{"compound": "Ba3NF3", "space_group": "P2_1/m, #11", "system": "S at the F position (S_F), 2e Wyckoff site, (x, y, z) = (0.65, 0.25, 0.61)", "method": "r2SCAN with HSE06 band edges", "remark": "further charges may be stable", "unpaired electron number in the q = 0 state": 1, "unpaired electron number in the q = -1 state": 0.00}